Computed values

When Bi on Si's site in zinc-blende GeSi in F-43m (ordered model, charge +1) is calculated with HSE06 (remark: from a small supercell, whose images affect the defect strongly), the d(Bi–Ge) for the 4 closest Ge atoms is 2.66 Å and the radial force constant k_r between Bi and each of its 4 nearest Ge neighbours is 7.2 eV/Å².